| compound | space group | case | theory | remark | result |
|---|---|---|---|---|---|
| α-Al2O3 | - | Ga_Al–Va_Al, charge -1, spin 1, about C1 symmetry, nucleus: O with 4 Al at 1.86 to 2.01 Å, 2.5 Å from the atom with the most spin | r²SCAN on HSE06 geometries | the sign means little, as η is near 1 | ¹⁷O quadrupole coupling constant -0.89 MHz |
| monoclinic HfO2 | No. 14 | C_O–La_Hf, charge -2, spin 1/2, on the O site with 4 Hf at a mean 2.20 Å, about C1 symmetry, nucleus: O with 3 Hf at 2.03 to 2.10 Å, 2.84 Å from the atom with the most spin | r²SCAN on HSE06 geometries | - | ¹⁷O quadrupole coupling constant -0.60 MHz; spin density integrated over the atom's Voronoi cell 0.015 electrons |